First-principles data

As2BeMg2 (space group P3m1) by r2SCAN+rVV10 => heat of formation -0.54 eV per atom
ScTaB4 (space group Pmmm) by PBE => V/N 9.4 Å³ per atom